DFT results

Compound & System & Theory & Result \\
\hline
[Hf(C₂O₄)₂(H₂O)₄](aq) & square antiprismatic, singlet, ligand bound by 4 carboxyl O; ligand, in any protonation state: oxalate & B3LYP-D4/C-PCM with 12 explicit outer waters & average Hf–O bond distance for coordinated carboxy groups 2.189 Å; d_avg(Hf–OH₂) 2.245 Å; H-bond count with outer waters (solute as donor) 8; number of solute–outer water hydrogen bonds with the solute as acceptor 5 \\
[Hf(C₂H₅NO₂)(OH)₂(H₂O)₃]2+ (solvent: water) & pentagonal bipyramidal, singlet, ligand bound by 2 carboxyl O, protonated at amine N; ligand, in any protonation state: glycinate & B3LYP-D4/C-PCM with 12 explicit outer waters & average Hf–O bond distance for coordinated carboxy groups 2.317 Å; ⟨r(Hf–O_OH)⟩ 2.028 Å; d_avg(Hf–OH₂) 2.220 Å; H-bond count with outer waters (solute as donor) 9; number of solute–outer water hydrogen bonds with the solute as acceptor 3 \\
aqueous [Hf(C2H3O2)(OH)(H2O)4]²⁺ & pentagonal bipyramidal, singlet, ligand bound by 2 carboxyl O; ligand, in any protonation state: acetate & B3LYP-D4/C-PCM with 12 explicit outer waters & average Hf–O bond distance for coordinated carboxy groups 2.260 Å; ⟨r(Hf–O_OH)⟩ 1.943 Å; d_avg(Hf–OH₂) 2.207 Å; H-bond count with outer waters (solute as donor) 9; number of solute–outer water hydrogen bonds with the solute as acceptor 2 \\
[Hf(C₂O₄)(OH)₂(H₂O)₃](aq) & pentagonal bipyramidal, singlet, ligand bound by 2 carboxyl O; ligand, in any protonation state: oxalate & B3LYP-D4/C-PCM with 12 explicit outer waters & average Hf–O bond distance for coordinated carboxy groups 2.203 Å; ⟨r(Hf–O_OH)⟩ 2.052 Å; d_avg(Hf–OH₂) 2.259 Å; H-bond count with outer waters (solute as donor) 7; number of solute–outer water hydrogen bonds with the solute as acceptor 5 \\